DFT results

[transition-state theory on r2SCAN+rVV10] methylated a-SiO2 (SiOCH model) with 2.8 Si-CH3 and 1.4 OH per nm², reaction O-H* + SiH(NMe2)3 → O-SiH(NMe2)2* + HNMe2 (SiH(NMe2)3 = tris(dimethylamino)silane), 1.45 nm² cell, gas at 10 Pa (remark: this method missed its lab check on sticking probabilities; one patch of a glass that a learned potential made; the slab may have a lower form): log10 of the backward rate constant (s⁻¹) at 250 °C = 0.8
[r2SCAN+rVV10] Si0.5Ge0.5(100) with OH on each dimer's Si and H on its Ge, on alternate sides of the row, full inhibitor layer of (dimethylamino)trimethylsilane (bound by SiMe3(NMe2) + H* → SiC3H9* + C2H7N), 1.22 nm² cell, 3.3 molecules per nm²: top of the occupied states of the slab on the absolute (vacuum) energy scale = -4.34 eV, E_CBM − E_vac of the slab = -2.84 eV
[HSE06-D3(BJ)//r2SCAN+rVV10] β-Si3N4(0001) with 6.0 OH and 6.0 NH per nm², carrying the product of O-H* + Ru(EtCp)(dmpd) → O-Ru(EtCp)* + Hdmpd, reaction Ru(EtCp)* + H2 → RuH* + EtCpH, 1.50 nm² cell (remark: not checked against measurements; a lower path may exist; includes a rearrangement of the surface; the reference surface relaxed to a lower form; the slab has a lower form): ETS − EIS, with the adsorbed state as initial state (IS) = 1.57 eV
[HSE06-D3(BJ)//r2SCAN+rVV10] Si(100)-(2×1), with one H on each dimer atom, carrying the product of Mo(MeCp)(CO)2(NO) → Mo(MeCp)(CO)(NO)* + CO, reaction MoH(MeCp)(CO)(NO)* + H2 → MoH2(CO)(NO)* + MeCpH, 1.18 nm² cell (remark: not checked against measurements): ΔE_rxn (separated reactants → separated products) = 3.04 eV, ΔEr for non-interacting reactants going to non-interacting products, with the surface annealed = 2.23 eV
[r2SCAN+rVV10] clean W(110) surface, reaction HfCp(NMe2)3 → C11H22HfN3* + H* (by C-H scission; HfCp(NMe2)3 = (cyclopentadienyl)tris(dimethylamido)hafnium) at a full inhibitor layer of butanethiol (bound by BuSH → C4H9S* + ½ H2; 6.1 per nm²), 1.48 nm² cell (remark: not checked against measurements; from a constrained structure, not a true saddle): apparent activation energy relative to the separated reactants = 8.25 eV, ETS − EIS, with the adsorbed state as initial state (IS) = 8.78 eV, shift of the transition-state energy by the inhibitor, inhibited less uninhibited surface, each at its best site = 11.46 eV
[transition-state theory on optB88-vdW//r2SCAN+rVV10] pristine NiAl(110), reaction MoO2Cl2 → MoO2Cl* + Cl* at a full inhibitor layer of butanethiol (bound by BuSH → C4H9S* + ½ H2; 6.5 per nm²), 0.92 nm² cell, gas at 10 Pa (remark: not checked against measurements; an inhibitor lifts off the surface, over an unknown barrier; from a constrained structure, not a true saddle; includes a rearrangement of the surface; the inhibitors move aside, over an unknown barrier; the top may be a constrained point on the way into the layer; with estimated vibrations): Ea(from adsorbed state, 400 °C) in the Arrhenius rate law = 1.05 eV, log10[k(400 °C)/s⁻¹] for the adsorbed precursor state reacting = 3.4, log10 of the site-normalized forward reaction rate in s⁻¹ at 400 °C, treating the reaction as irreversible = -4.8
[transition-state theory on optB88-vdW//r2SCAN+rVV10] clean Cu(111) surface, bis(ethylcyclopentadienyl)ruthenium adsorbed on a full inhibitor layer of (dimethylamino)dimethyl(octyl)silane (bound by SiMe2(nOct)(NMe2) → SiC12H28N* + ½ H2; 1.3 per nm²), less one molecule per cell,, 1.48 nm² cell (remark: not checked against measurements; with estimated vibrations): Arrhenius activation energy of molecular desorption at 250 °C = 1.46 eV, log10 of the molecular desorption rate constant in s⁻¹ at 150 °C = 0.8, log10 of the molecular desorption rate constant in s⁻¹ at 250 °C = 4.2, log10 of the molecular desorption rate constant in s⁻¹ at 350 °C = 6.4
[transition-state theory on rev-vdW-DF2//r2SCAN+rVV10] NiSi(010) without adsorbates, in the Pnma convention that takes b as the shortest axis, reaction HfCp(NMe2)3 → Hf(NMe2)3* + C5H5* (with further changes of bonds; HfCp(NMe2)3 = (cyclopentadienyl)tris(dimethylamido)hafnium), 1.13 nm² cell, gas at 10 Pa (remark: this method missed its lab check on sticking probabilities; a lower path may exist; crowded by its periodic images; other bonds change too; the product can fall back, so it assumes a further step that takes 1 s; the slab has a lower form; with estimated vibrations): log10 of the site-normalized net reaction rate in s⁻¹ at 150 °C, with competing channels neglected = -5.6, log10 of the site-normalized net reaction rate in s⁻¹ at 250 °C, with competing channels neglected = -3.9, log10 of the site-normalized net reaction rate in s⁻¹ at 350 °C, with competing channels neglected = -5.9, log10 of the site-normalized net reaction rate in s⁻¹ at 450 °C, with competing channels neglected = -7.9
[r2SCAN+rVV10] disordered RuO2 layer on Ru(0001), with 3.8 OH per nm² (a model of ruthenium's native oxide), reaction RuCpEt(CO)2 → Ru(C5H5)Et(CO)* + CO* (RuCpEt(CO)2 = dicarbonyl(cyclopentadienyl)(ethyl)ruthenium), 1.57 nm² cell (remark: not checked against measurements; one patch of a glass that a learned potential made): ΔEr for forming the adsorbed products from the non-interacting reactants = -0.72 eV
[r2SCAN+rVV10] amorphous MoO3 surface bearing 4.1 OH groups per square nanometer, a model of the native oxide on Mo metal, reaction O-[C4H12NSi]* + Hf(NMe2)4 → O-Hf(NMe2)3* + [C4H12NSi]NMe2 (Hf(NMe2)4 = tetrakis(dimethylamido)hafnium) at a full inhibitor layer of bis(dimethylamino)dimethylsilane (bound by SiMe2(NMe2)2 + H* → SiC4H12N* + C2H7N; 2.0 per nm²), 1.46 nm² cell (remark: not checked against measurements; one patch of a glass that a learned potential made): ΔE_rxn (separated reactants → separated products) = -0.14 eV
[transition-state theory on r2SCAN+rVV10] amorphous WO3 with 4.1 OH/nm² (model of the native oxide on W), MoO2Cl2 adsorbed on a full inhibitor layer of trimethoxy(propyl)silane (bound by Si(nPr)(OMe)3 + H* → SiC5H13O2* + CH4O; 2.0 per nm²), less one molecule per cell,, 1.46 nm² cell, gas at 10 Pa (remark: not checked against measurements; one patch of a glass that a learned potential made; with estimated vibrations): log10 θ_mol,eq (fractional, non-reactive) at 400 °C = -7.3
[transition-state theory on r2SCAN+rVV10] pristine TiN(100), reaction MoCl5 → MoCl4* + Cl* at a full inhibitor layer of CF3C2H4SH (bound by CF3C2H4SH → C3H4SF3* + ½ H2; 5.6 per nm²), less one molecule per cell,, 1.78 nm² cell, gas at 10 Pa (remark: not checked against measurements; a product has no bond to the surface, and might desorb; its electronic state is in doubt; the product can fall back, so it assumes a further step that takes 1 s; with estimated vibrations): log10 of the site-normalized net reaction rate in s⁻¹ at 250 °C, with competing channels neglected = -7.1, log10 of the site-normalized net reaction rate in s⁻¹ at 400 °C, with competing channels neglected = -6.5, log10 of the site-normalized net reaction rate in s⁻¹ at 550 °C, with competing channels neglected = -7.9
[r2SCAN+rVV10] amorphous HfO2 with 6.7 OH per nm², reaction Hf(NMe2)4 → HfC8H24N4(H)* (in which the surface's O-H bond parts, with what it took from the surface in brackets; Hf(NMe2)4 = tetrakis(dimethylamido)hafnium) at a full inhibitor layer of p-toluidine (bound by toluidine + OH* → C7H8N* + H2O; 4.2 per nm²), 1.19 nm² cell (remark: not checked against measurements; a higher saddle may lie on the way; one patch of a glass that a learned potential made): apparent activation energy relative to the separated reactants = 2.46 eV, ETS − EIS, with the adsorbed state as initial state (IS) = 3.13 eV
[r2SCAN+rVV10] GaN(0001), with OH on three in four of the top Ga atoms and H2O on the rest, reaction MoF6 → MoF5* + F*, 1.05 nm² cell (remark: not checked against measurements; other bonds change too; the polar slab has an unscreened field; the slab has a lower form): reaction energy to the adsorbed products relative to the separated reactants (annealed surface) = -1.96 eV
[optB88-vdW//r2SCAN+rVV10] clean Ru(0001) surface, tricarbonyl(trimethylenemethane)ruthenium adsorbed on a full inhibitor layer of benzenethiol (bound by PhSH → C6H5S* + ½ H2; 1.9 per nm²), 1.57 nm² cell (remark: not checked against measurements): adsorption energy of the intact molecule, negative when bound = -0.69 eV
[transition-state theory on r2SCAN+rVV10] bare C54-phase TiSi2(001), H2O adsorbed on a full inhibitor layer of acetylacetone (enol) (bound by Hacac → C5H7O2* + H*; 2.6 per nm²), 1.57 nm² cell (remark: this method missed its lab check on layers' densities and losses; includes a rearrangement of the surface; the slab has a lower form): Arrhenius activation energy of molecular desorption at 250 °C = 0.51 eV, log10 of the frequency factor for molecular desorption in s⁻¹ at 250 °C = 16.9, log10 of the molecular desorption rate constant in s⁻¹ at 150 °C = 10.8, log10 of the molecular desorption rate constant in s⁻¹ at 250 °C = 12.0, log10 of the molecular desorption rate constant in s⁻¹ at 350 °C = 12.8
[transition-state theory on rev-vdW-DF2//r2SCAN+rVV10] bare Mo(110), Mo(CO)6 adsorbed on a full inhibitor layer of 3-hexyne (bound by hexyne → C6H9* + ½ H2; 3.3 per nm²), less one molecule per cell,, 1.54 nm² cell, gas at 10 Pa (remark: not checked against measurements; with estimated vibrations): log10 θ_mol,eq (fractional, non-reactive) at 250 °C = -12.1
[rev-vdW-DF2//r2SCAN+rVV10] clean Ir(111) surface, bis(ethylcyclopentadienyl)ruthenium adsorbed on a full inhibitor layer of aniline (bound by aniline → aniline*; 1.3 per nm²), less one molecule per cell,, 1.59 nm² cell (remark: not checked against measurements): adsorption energy of the intact molecule, negative when bound = -1.08 eV
[r2SCAN+rVV10] clean Co(0001) surface, reaction Ru(tmm)(CO)3 → Ru(tmm)(CO)3* (between the inhibitors; Ru(tmm)(CO)3 = tricarbonyl(trimethylenemethane)ruthenium) at a full inhibitor layer of trimethoxy(propyl)silane (bound by Si(nPr)(OMe)3 → SiC6H15O3* + ½ H2; 1.4 per nm²), 1.47 nm² cell (remark: not checked against measurements; the top may be a constrained point on the way into the layer): apparent activation energy relative to the separated reactants = 0.00 eV, ETS − EIS, with the adsorbed state as initial state (IS) = 0.54 eV
[transition-state theory on HSE06-D3(BJ)//r2SCAN+rVV10] wurtzite CoO(0001) with 5.7 bridging OH per nm² (a model of cobalt's native oxide), carrying the product of O-H* + RuCpEt(CO)2 → O-RuEt(CO)2* + CpH, H2 adsorbed, 1.40 nm² cell, gas at 10 Pa (remark: not checked against measurements): log10 θ_mol,eq (fractional, non-reactive) at 250 °C = -7.4
[transition-state theory on rev-vdW-DF2//r2SCAN+rVV10] amorphous InGaZnO4 with 6.9 OH per nm², methoxo(methyl)bis(methylcyclopentadienyl)hafnium adsorbed, 1.16 nm² cell (remark: not checked against measurements; one patch of a glass that a learned potential made; the slab has a lower form): Arrhenius activation energy of molecular desorption at 250 °C = 1.21 eV, log10 of the molecular desorption rate constant in s⁻¹ at 150 °C = 7.7, log10 of the molecular desorption rate constant in s⁻¹ at 250 °C = 10.5, log10 of the molecular desorption rate constant in s⁻¹ at 350 °C = 12.3
[transition-state theory on HSE06-D3(BJ)//r2SCAN+rVV10] H-terminated Ge(100)-(2×1), one H per surface dimer atom, reaction MoCl5 → MoCl4* + Cl*, 1.28 nm² cell, gas at 10 Pa (remark: r2SCAN+rVV10 missed its lab check on sticking probabilities; a lower path may exist; an electron probably moves on adsorption; its electronic state is in doubt; with estimated vibrations): log10[k(250 °C)/s⁻¹] for the adsorbed precursor state reacting = 4.8
[transition-state theory on HSE06-D3(BJ)//r2SCAN+rVV10] AlN(0001), with NH2 on three in four of the top Al atoms and NH3 on the rest, carrying the product of N-H* + Ru(acac)3 → N-Ru(acac)2* + Hacac, H2 adsorbed, 1.00 nm² cell, gas at 10 Pa (remark: not checked against measurements; the polar slab has an unscreened field; the precursor's own reaction is doubtful): log10 θ_mol,eq (fractional, non-reactive) at 250 °C = -8.0
[optB88-vdW//r2SCAN+rVV10] a-Al2O3 (7.2 OH/nm²), reaction O-H* + MoO2Cl2 → O-MoO2Cl* + HCl at a full inhibitor layer of (dimethylamino)dimethyl(octyl)silane (bound by SiMe2(nOct)(NMe2) + H* → SiC10H23* + C2H7N; 2.7 per nm²), 1.11 nm² cell (remark: not checked against measurements; an unconfirmed saddle; one patch of a glass that a learned potential made; the slab has a lower form): apparent activation energy relative to the separated reactants = 0.75 eV, ETS − EIS, with the adsorbed state as initial state (IS) = 1.57 eV
[optB88-vdW//r2SCAN+rVV10] bare Pt(111), reaction [C4H9O3P]H* + MoO2Cl2 → [C4H9O3P]MoO2Cl* + HCl at a full inhibitor layer of butylphosphonic acid (bound by BuPO3H2 → PC4H10O3* + ½ H2; 4.8 per nm²), 1.67 nm² cell (remark: not checked against measurements; a chelated product may be lower): ΔEr for forming the adsorbed products from the non-interacting reactants = 0.09 eV, ΔE_rxn (separated reactants → separated products) = 0.39 eV
[transition-state theory on HSE06-D3(BJ)//r2SCAN+rVV10] hydroxylated w-ZnO(0001) with 5.6 bridging OH nm⁻², reaction [C6H6N]* + Hf(NMe2)4 → NMe2* + [C6H6N]Hf(NMe2)3 (Hf(NMe2)4 = tetrakis(dimethylamido)hafnium) at a full inhibitor layer of aniline (bound by aniline + OH* → C6H6N* + H2O; 4.9 per nm²), less one molecule per cell,, 1.44 nm² cell, gas at 10 Pa (remark: not checked against measurements; a surface atom is drawn up, over an unknown barrier; in the adsorbed product the ligand only bridges to the surface; other bonds change too; the polar slab has an unscreened field; with estimated vibrations): Arrhenius activation energy for desorption of the gaseous product at 250 °C = 1.69 eV, lg(k_des/s⁻¹) for gaseous product desorption, T = 250 °C = 7.0